1. AlInCu2S4 (I-4): an optimally tuned hybrid (PBE-based) tuned short-range exact-exchange admixture 25.2 %, Wannier spread Ω of the orbital used for tuning 3.57 Å²
2. AlCo2(01-12) surface (P-3m1): DFT (r2SCAN) E_vac − EF 4.86 eV
3. Ag2GeTe2Se (Cc): DFT (r2SCAN) computed bandgap energy 0.73 eV
4. Sb3Te(001) surface (Cmcm): r2SCAN+rVV10 specific surface energy 0.37 J/m²
5. AlSO4F (P-1): r2SCAN+rVV10 rigidity modulus 49 GPa, elastic modulus (E) 123 GPa
6. ordered BeTe0.6Se0.4 (I-4m2): strained cells' levels (r2SCAN, without spin-orbit coupling) hole deformation potential 3.7 eV
7. K2NaInAs2 (Ibam): r2SCAN+rVV10 B0 25 GPa
8. Cr5Se6S2(20-1) surface (C2/m): DFT (r2SCAN) specific surface energy 0.50 J/m²
9. InBiTe (P-3m1), temperature: 300: HSE06+D3 (remark: without scattering by electrons) phonon thermal conductivity in the direction of highest conductivity at room temperature from HSE06 Boltzmann transport calculations 3.35 W/mK, average isotopically pure lattice thermal conductivity at room temperature (BTE, HSE06) 2.66 W/mK, lattice thermal conductivity along the a axis at room temperature from the Boltzmann transport equation with HSE06 3.35 W/mK, lattice thermal conductivity along the b axis at room temperature from the Boltzmann transport equation with HSE06 3.35 W/mK, κL along c at room temperature (HSE06, phonon BTE) 1.25 W/mK
10. Ag2MnSiS4 (I-4): DFT (r2SCAN) cell volume per atom 21.4 A^3/atom
11. Ca3Al4Si6 (P-3m1): isotropic Eliashberg theory in r2SCAN superconducting critical temperature Tc (isotropic Migdal–Eliashberg, r2SCAN) 0.0 K
12. Be2CdSe3 (Cc): Boltzmann equation in r2SCAN relative coherence contribution to the lattice thermal conductivity at room temperature (BTE, r2SCAN) 1.52 %, ratio of maximum to minimum directional lattice thermal conductivity at room temperature from the Boltzmann transport equation with the r2SCAN functional 1.10, 300 K lattice thermal conductivity (LTC) in the lowest-κ direction from r2SCAN Boltzmann transport calculations 7.91 W/mK, mean fractional phonon linewidth at room temperature from r²SCAN Boltzmann transport calculations 0.86 %, direction-averaged lattice contribution to the thermal conductivity at room temperature from Boltzmann transport theory at the r2SCAN level 8.26 W/mK
13. ScB3O6 (C2): DFT (r2SCAN) cell volume per atom 11.5 A^3/atom
14. Pb2Mg3Li (Ibam): DFT (r2SCAN) computed bandgap energy 0.00 eV
15. Al3CuP2Se2 (P-4m2): PBEsol, with HSE06's band energies μ(m*_DOS/m0)^(3/2) for holes 88 cm2/V·s, basal-plane hole mobility (tetragonal, trigonal or hexagonal crystal) 61 cm2/V·s
16. Ga3Hf2Sc (Amm2): DFT (r2SCAN) rigidity modulus 71 GPa, elastic modulus (E) 176 GPa
17. monoclinic RbTaO3 (C2/m): hybrid DFT (HSE06) computed min. direct gap 5.27 eV
18. ordered Mg0.5Hg0.5Te (I-42d): DFT (r2SCAN) computed bandgap energy 1.21 eV
19. calcium orthostannate (Pbam): DFT (r2SCAN) optical dielectric constant 3.66, frequency of the softest optical mode at the Brillouin-zone center 107 cm^-1, highest zone-centre phonon wavenumber with the longitudinal-optical (LO) correction 654 cm^-1, lowest IR-active phonon frequency 114 cm^-1, static birefringence Δn(0) 0.323
20. Nb3Sr5O13 (P63/m): DFT (r2SCAN) ρ_calc 4.31 g/cm^3, formation energy with respect to competing phases 82 meV per atom, energy of cohesion 6.15 eV per atom
21. chalcopyrite magnesium germanium phosphide: DFT (r2SCAN) formation enthalpy -0.40 eV per atom
22. padmaite (PdBiSe), gap: HSE06: PBEsol, with independent particles thickness giving an optical density (OD) of 3 at a wavelength of 193 nm 61 nm, film refractive index at 193 nm 1.51, optical constant k of the film at 193 nm 1.79
23. Be2Ho2GeO7 melilite: BSE on r2SCAN oxygen K-edge XANES linear dichroic signal 0.65 Mb, redshift of the first oxygen K-edge peak from the conduction band onset by the Bethe-Salpeter equation 1.8 eV
24. OsMn (Pmma): DFT (r2SCAN) B0 208 GPa
25. Bi14Cd8Ba11 (C2/m): DFT-PBEsol computed bandgap energy 0.00 eV
26. Ba3Sn2 (I4/mmm): r2SCAN+rVV10 magnetic moment per atom 0.17 Bohr magnetons per atom
27. VFe4Co (P3m1): DFT (r2SCAN) B0 167 GPa
28. Ga2Ni3Tm (P6/mmm): DFT (r2SCAN) (remark: 4f moments left out) magnetic moment per atom 0.00 Bohr magnetons per atom
29. 4H-zinc sulfide (P63mc): hybrid DFT (HSE06) computed min. direct gap 3.32 eV, ρ_calc 4.05 g/cm^3, formation energy with respect to competing phases -603 meV per atom; vs observed: band gap = 3.85 eV (4H); ZnS (phase not stated): density = 4 g/cm³ (pigment)
30. Ho3Ca2Se6 (C2/m): r2SCAN+rVV10 difference in %R between polarizations (λ = 633 nm) 2 points
31. PdCoSb2 (P-3m1): r2SCAN+rVV10 cell volume per atom 18.3 A^3/atom
32. Hf3GeC2 (P63/mmc): DFT (r2SCAN) magnetic moment per atom 0.00 Bohr magnetons per atom